Calculated properties

[r2SCAN] GaCu5 (P-62m, #189): formation energy = -0.07 eV/atom
[r2SCAN] NiYC2 (Amm2, #38): formation energy = -0.44 eV/atom
[rev-vdW-DF2] Na2TeBr6 (R-3): formation energy = -0.93 eV/atom
[r2SCAN+rVV10] ThIn2Br6 (C2/c, #15): formation energy = -1.43 eV/atom
[r2SCAN] ThCr2Si2-type Ir2TbSi2: formation energy = -1.19 eV/atom
[r2SCAN] Ni2SrAs2 (I4/mmm, #139): formation energy = -0.73 eV/atom
[r2SCAN+rVV10] CuLiTe (P63mc, #186): formation energy = -0.59 eV/atom
[r2SCAN] RhLiF4 (P21/c, #14): formation energy = -2.27 eV/atom
[r2SCANh] RuCeC2 (Amm2, #38): formation energy = -0.29 eV/atom
[r2SCAN] AlMgNaF6 (P312, #149): formation energy = -3.68 eV/atom
[r2SCAN+rVV10] Hg2Rb3Cl7 (I4/mmm, #139): formation energy = -1.58 eV/atom
[r2SCAN+rVV10] Hf2CsN3 (P-3m1, #164): formation energy = -1.56 eV/atom